Calculated properties

monoclinic zirconia in P21/c, Ag_i defect, in the lowest-energy configuration along its migration path by HSE06 (remark: a rival form or path lies close; the supercell may bias an open shell's anisotropy; not checked against measurements) → lowest of the three principal elastic dipole components, charge +2, Fermi level pinned to the VBM (positive = lattice dilation) 6.6 eV, elastic dipole P_mid (intermediate eigenvalue, positive for outward expansion of the crystal), charge +2, EF = VBM 17.6 eV, elastic dipole tensor, max. principal value (q = +2, EF at VBM, > 0 for expansion) 20.1 eV
θ-tantalum nitride, Pt_Ta-V_Ta, in the lowest-energy configuration along its migration path by GGA-PBEsol (remark: not checked against measurements) → lowest eigenvalue of the elastic dipole tensor (positive for lattice expansion) -12.4 eV, middle principal value of the elastic dipole tensor Pij (positive = expands the crystal) 1.3 eV, maximum eigenvalue of the elastic dipole tensor Pij (positive = expansive) 1.3 eV
alpha-alumina, N_O-Y_Al, lowest formation energy configuration for each q by r²SCAN (remark: the supercell may bias an open shell's anisotropy; not checked against measurements) → lowest eigenvalue of the elastic dipole tensor in charge state 0 (positive for lattice expansion) 17.4 eV, middle principal value of the elastic dipole tensor Pij at q = 0 (positive = expands the crystal) 28.4 eV, maximum eigenvalue of the elastic dipole tensor Pij for q = 0 (positive = expansive) 28.9 eV
quartz (silica) in P3221, Sn_Si-V_O, lowest formation energy configuration for each q by HSE06 (remark: the supercell may bias an open shell's anisotropy; not checked against measurements) → lowest of the three principal elastic dipole components, charge -1, Fermi level pinned to the VBM (positive = lattice dilation) -3.3 eV, elastic dipole P_mid (intermediate eigenvalue, positive for outward expansion of the crystal), charge -1, EF = VBM 3.3 eV, elastic dipole tensor, max. principal value (q = -1, EF at VBM, > 0 for expansion) 6.8 eV
C in Fd-3m, Mg on C's site next to Si on C's site, in its lowest form at each charge by r²SCAN → lowest eigenvalue of the elastic dipole tensor in charge state 0 (positive for lattice expansion) 11.0 eV, middle principal value of the elastic dipole tensor Pij at q = 0 (positive = expands the crystal) 59.9 eV, maximum eigenvalue of the elastic dipole tensor Pij for q = 0 (positive = expansive) 59.9 eV
cuprous oxide (Cu2O) in Pn-3m, N_O-N_O, lowest formation energy configuration for each q by r²SCAN (remark: the supercell may bias an open shell's anisotropy; not checked against measurements) → lowest of the three principal elastic dipole components, charge -1, Fermi level pinned to the VBM (positive = lattice dilation) -3.1 eV, elastic dipole P_mid (intermediate eigenvalue, positive for outward expansion of the crystal), charge -1, EF = VBM -1.9 eV, elastic dipole tensor, max. principal value (q = -1, EF at VBM, > 0 for expansion) -1.9 eV
cubic scandium oxide in Ia-3, Mg_Sc-V_Sc, in the lowest-energy configuration along its migration path by HSE06 (remark: the pair may not be bound; a rival form or path lies close; not checked against measurements) → lowest of the three principal elastic dipole components, charge -4, Fermi level pinned to the VBM (positive = lattice dilation) 10.7 eV, elastic dipole P_mid (intermediate eigenvalue, positive for outward expansion of the crystal), charge -4, EF = VBM 11.7 eV, elastic dipole tensor, max. principal value (q = -4, EF at VBM, > 0 for expansion) 19.1 eV
hafnium silicate (HfSiO4) in I41/amd, Y_Hf-Y_Hf, lowest formation energy configuration for each q by HSE06 (remark: the supercell may bias an open shell's anisotropy; not checked against measurements) → lowest of the three principal elastic dipole components, charge -1, Fermi level pinned to the VBM (positive = lattice dilation) 24.9 eV, elastic dipole P_mid (intermediate eigenvalue, positive for outward expansion of the crystal), charge -1, EF = VBM 26.7 eV, elastic dipole tensor, max. principal value (q = -1, EF at VBM, > 0 for expansion) 28.3 eV
4H-silicon carbide, F_C-Ti_Si, lowest formation energy configuration for each q by r²SCAN (remark: not checked against measurements) → lowest eigenvalue of the elastic dipole tensor in charge state 0 (positive for lattice expansion) 1.7 eV, middle principal value of the elastic dipole tensor Pij at q = 0 (positive = expands the crystal) 5.3 eV, maximum eigenvalue of the elastic dipole tensor Pij for q = 0 (positive = expansive) 34.7 eV
wurtzite aluminum nitride, Ca_Al-Li_Al, lowest formation energy configuration for each q by HSE06 (remark: not checked against measurements) → lowest of the three principal elastic dipole components, charge -2, Fermi level pinned to the VBM (positive = lattice dilation) 1.4 eV, elastic dipole P_mid (intermediate eigenvalue, positive for outward expansion of the crystal), charge -2, EF = VBM 31.2 eV, elastic dipole tensor, max. principal value (q = -2, EF at VBM, > 0 for expansion) 31.8 eV
rhombohedral lanthanum aluminate, Mg_Al-Si_Al, lowest formation energy configuration for each q by DD-r2SCAN (remark: rough, as the host's stress is far from linear; not checked against measurements) → lowest eigenvalue of the elastic dipole tensor in charge state 0 (positive for lattice expansion) 2.3 eV, middle principal value of the elastic dipole tensor Pij at q = 0 (positive = expands the crystal) 2.4 eV, maximum eigenvalue of the elastic dipole tensor Pij for q = 0 (positive = expansive) 3.4 eV
HfO2 in Pca21, Sc on Hf's site next to Sc on Hf's site, in its lowest form at each charge by r²SCAN (remark: the pair may not be bound; not checked against measurements) → lowest of the three principal elastic dipole components, charge -2, Fermi level pinned to the VBM (positive = lattice dilation) -0.8 eV, elastic dipole P_mid (intermediate eigenvalue, positive for outward expansion of the crystal), charge -2, EF = VBM 5.4 eV, elastic dipole tensor, max. principal value (q = -2, EF at VBM, > 0 for expansion) 6.0 eV
zinc-blende InP in F-43m, Os on In's site, in its lowest form at each charge by DD-r2SCAN → lowest eigenvalue of the elastic dipole tensor in charge state 0 (positive for lattice expansion) -9.1 eV, middle principal value of the elastic dipole tensor Pij at q = 0 (positive = expands the crystal) -8.8 eV, maximum eigenvalue of the elastic dipole tensor Pij for q = 0 (positive = expansive) -3.7 eV
HfZrO4 in Pc, La on Hf's site next to Mg on Hf's site, an ordered alloy, in its lowest form at each charge by HSE06 (remark: not checked against measurements) → lowest of the three principal elastic dipole components, charge -1, Fermi level pinned to the VBM (positive = lattice dilation) 4.4 eV, elastic dipole P_mid (intermediate eigenvalue, positive for outward expansion of the crystal), charge -1, EF = VBM 22.2 eV, elastic dipole tensor, max. principal value (q = -1, EF at VBM, > 0 for expansion) 26.0 eV
rutile tin dioxide, Ni_Sn defect, lowest formation energy configuration for each q by DD-r2SCAN (remark: the supercell may bias an open shell's anisotropy; not checked against measurements) → lowest of the three principal elastic dipole components, charge -2, Fermi level pinned to the VBM (positive = lattice dilation) -0.1 eV, elastic dipole P_mid (intermediate eigenvalue, positive for outward expansion of the crystal), charge -2, EF = VBM 0.2 eV, elastic dipole tensor, max. principal value (q = -2, EF at VBM, > 0 for expansion) 4.0 eV
α-quartz GeO2 in P3121, interstitial La, in the lowest form on its migration path by r²SCAN (remark: a rival form or path lies close; depends on the cell's size; not checked against measurements) → lowest of the three principal elastic dipole components, charge +3, Fermi level pinned to the VBM (positive = lattice dilation) -0.3 eV, elastic dipole P_mid (intermediate eigenvalue, positive for outward expansion of the crystal), charge +3, EF = VBM 6.1 eV, elastic dipole tensor, max. principal value (q = +3, EF at VBM, > 0 for expansion) 12.6 eV